First-principles data

Calculations on the elementary step H2* → 2H* on Ir(211) with a F precoverage of 14.6 × 10¹⁴ atoms/cm² (1.09 nm² cell) with RPBE//rev-vdW-DF2 (remark: the layer has a lower arrangement that the search missed; the layer rearranges into a higher form than its reference, and a lower one may exist; getting through the layer probably has a higher barrier) yield an activation barrier relative to the adsorbed reactant of 0.64 eV and an ETS − E(gas-phase reactant) of 0.64 eV.

With RPBE//rev-vdW-DF2, we obtain for the reaction CH3CH2OH* → CH2CH2OH* + H* on Ru(0001) precovered with 5.9 Cl per nm² (1.02 nm² cell) (remark: the barrier may be too high, as the path starts above the reactants' lowest state) an activation barrier relative to the adsorbed reactant of 1.29 eV, a reverse reaction barrier with respect to separately adsorbed products of 0.54 eV and a ΔΔE_TS (covered − clean, each vs. gas phase) of 0.26 eV.

Calculations on the reaction AlH(iPr-amd)* → AlH* + iPr-amd* on Al-terminated NiAl(100) (iPr-amd: N,N'-diisopropylacetamidinate) with rev-vdW-DF2 (remark: this method missed its lab check; the barrier may be too low, as DFT didn't follow the whole path) yield an activation barrier relative to the adsorbed reactant of 0.83 eV.

With rev-vdW-DF2, we obtain for the reaction MoH2Cp2* → MoH2(cyclo[CCHCHCHCH])(Cp)* + H* on Mo(110) precovered with 1.7 (Cp) per nm² (1.75 nm² cell) (remark: this method missed its lab check on clean surfaces' barriers; an adsorbate's ring lies on the surface, and has nearly left its metal) an activation barrier relative to the adsorbed reactant of 0.95 eV.

Calculations on the reaction Rh(acac)(cod)* → Rh(CH3C(O)CHC(CH2)O)(cod)* + H* on Rh(111) precovered with 15.9 Zn per nm² (1.57 nm² cell, acac: acetylacetonate, cod: 1,5-cyclooctadiene) with RPBE//rev-vdW-DF2 (remark: the reactant is unbound in this method, so this means little) yield an activation barrier relative to the adsorbed reactant of 2.43 eV.

Calculations on the dissociation of adsorbed SiCl2I2 into adsorbed SiCl2I and I on Ni/Si-terminated NiSi(010) (b < a < c setting) with rev-vdW-DF2 (remark: this method missed its lab check) yield an activation barrier relative to the adsorbed reactant of 0.19 eV and an ETS − E(gas-phase reactant) of -0.67 eV.